First-principles data

crystal  space group  method  K0 [GPa]
Ca3Pt7B2  R-3m  r²SCAN  155